NiTaP in #62 by r²SCAN => bulk modulus 248 GPa
WSBr in #216 by r2SCAN+D4 => volume 20.6 A^3/atom
CaMn6O12 in P-1 by r2SCAN+U => formation enthalpy -2.04 eV/atom
SnBa₄TeS₄ in #129 by r²SCAN => theoretical smallest valence-to-conduction band separation at the same k-point 0.87 eV